Calculated properties

compound & symmetry & theory & spin moment of O [μB] \\
\hline
tetragonal KO$_{2}$ & - & r2SCAN & 0.32 \\
tetragonal CsO$_{2}$ & I4/mmm, no. 139 & r2SCAN0 & 0.32 \\